DFT results

- Hf₂Pd₃In (P-3m1), Al at the In position, on 1 of 6 sublattice sites: DFT-r2SCAN density of electronic states g(E) within roughly 0.4 eV on either side of the Fermi level 0.579 states/eV per atom
- CrCo₈ (I4/mmm), Al at the Co position (next to 11 Co and 1 Cr), on 1 of 24 sublattice sites: DFT-PBEsol (remark: doubtful) density of electronic states g(E) within roughly 0.4 eV on either side of the Fermi level 1.241 states/eV per atom, spin polarization near the Fermi level -42.96 %, cell spin magnetic moment 23.31 Bohr magnetons, maximum site-projected spin moment 1.554 Bohr magnetons
- Ca2PtGe3 (P6/mmm), Ba substituting for Ca (next to 8 Ge and 4 Pt), 1 in 8: DFT-PBEsol density of electronic states g(E) within roughly 0.4 eV on either side of the Fermi level 0.283 states/eV per atom
- Zr₂GaSb₃ (P-4m2), neutral Sb vacancy (9-fold site), 24-atom simulation cell: DFT (LDA) density of electronic states g(E) within roughly 0.4 eV on either side of the Fermi level 0.492 states/eV per atom
- PdS2 (Pnnm): DFT-HSE06 density of electronic states g(E) within roughly 0.4 eV on either side of the Fermi level 0.407 states/eV per atom
- D019 Co₃Pt, neutral Pt vacancy, 24-atom simulation cell: DFT-HSE06 (remark: doubtful: the run may have ended in a false, metastable or unconverged electronic or spin state) density of electronic states g(E) within roughly 0.4 eV on either side of the Fermi level 0.338 states/eV per atom, spin polarization near the Fermi level -43.98 %, cell spin magnetic moment 38.57 Bohr magnetons, maximum site-projected spin moment 2.230 Bohr magnetons
- Ag2PO4 (I4/mmm), neutral O vacancy, 28-atom cell: DFT-HSE06 density of electronic states g(E) within roughly 0.4 eV on either side of the Fermi level 0.228 states/eV per atom
- Au₃Sb₂ (P2₁/c), Cd at the Au position (6-fold site), on 1 of 18 sublattice sites: MVS density of electronic states g(E) within roughly 0.4 eV on either side of the Fermi level 0.307 states/eV per atom
- LaPtAs (P6₃/mmc), neutral Pt vacancy, 24-atom simulation cell: OFR2 density of electronic states g(E) within roughly 0.4 eV on either side of the Fermi level 0.357 states/eV per atom
- Sc₂HfS₄ (Cmmm), neutral H interstitial defect, 28-atom simulation cell: HISS density of electronic states g(E) within roughly 0.4 eV on either side of the Fermi level 0.302 states/eV per atom
- Hf3Zr4TiN8 (P3m1), C substituting for N (site 2 of 8), 4.17% C: r2SCAN+SOC density of electronic states g(E) within roughly 0.4 eV on either side of the Fermi level 0.262 states/eV per atom
- beta-Cr₂N (P-31m): r2SCAN+rVV10 density of electronic states g(E) within roughly 0.4 eV on either side of the Fermi level 1.017 states/eV per atom
- HfNi₂Te₃ (C2/m): DFT-r2SCAN density of electronic states g(E) within roughly 0.4 eV on either side of the Fermi level 0.776 states/eV per atom
- ScHfIrRh (F-43m): HSEsol density of electronic states g(E) within roughly 0.4 eV on either side of the Fermi level 0.508 states/eV per atom
- CuInSn₂ (P4/mmm): HISS (remark: doubtful: it relaxed to a cell whose proportions differ from the given one's by over 8%) density of electronic states g(E) within roughly 0.4 eV on either side of the Fermi level 0.341 states/eV per atom
- Nb₂GaN (P6₃/mmc), neutral B interstitial defect, 32-atom simulation cell: DFT-r2SCAN (remark: doubtful: it relaxed to a cell whose proportions differ from the given one's by over 8%) density of electronic states g(E) within roughly 0.4 eV on either side of the Fermi level 0.440 states/eV per atom
- NbPdGe (P-62m), neutral Nb vacancy, 27-atom cell: MS-PBEl density of electronic states g(E) within roughly 0.4 eV on either side of the Fermi level 0.609 states/eV per atom
- Cr3Si-type Mo₃Si, Re at the Si position, on 1 of 8 sublattice sites: DFT-PBEsol density of electronic states g(E) within roughly 0.4 eV on either side of the Fermi level 0.598 states/eV per atom
- Mg3Pt12Ag (P4/mmm): HISS density of electronic states g(E) within roughly 0.4 eV on either side of the Fermi level 0.584 states/eV per atom
- Mg₃PdGa₂Al₃ (P31m): rSCAN density of electronic states g(E) within roughly 0.4 eV on either side of the Fermi level 0.338 states/eV per atom
- AlB2-type TiB2 (P6/mmm), Rh substituting for Ti, 1 in 8: DFT-HSE06 density of electronic states g(E) within roughly 0.4 eV on either side of the Fermi level 0.167 states/eV per atom
- Ca₂CdHgGe₂ (P-4m2): DFT (LDA) density of electronic states g(E) within roughly 0.4 eV on either side of the Fermi level 0.314 states/eV per atom
- NiAl2B2 (P4/mbm): DFT-r2SCAN density of electronic states g(E) within roughly 0.4 eV on either side of the Fermi level 0.275 states/eV per atom
- CaAg₄Al₈Si (P4mm), neutral antisite Si on the Ag sublattice (site 4 of 4), 28-atom simulation cell: DFT-r2SCAN density of electronic states g(E) within roughly 0.4 eV on either side of the Fermi level 0.267 states/eV per atom